Simulation summary

Crystal & Space group & Method & Remark & Lowest optical-branch frequency at the BZ center (negative for an imaginary mode) [cm-1] \\
\hline
orthorhombic NaBO2 & No. 36 & PET-OMat-S+D3(BJ) (machine-learned potential) & doubtful: it relaxed to a cell whose proportions differ from the given one's by over 8% & 18.52 \\
tetragonal V5S4 & No. 87 & PET-OMat-S (machine-learned potential) & - & 181.3 \\
cubic Cs2VMnF6 & No. 225 & SevenNet-0 (machine-learned potential) & - & 79.64 \\
SrPdSb & P-6m2 & r²SCAN & - & 88.90 \\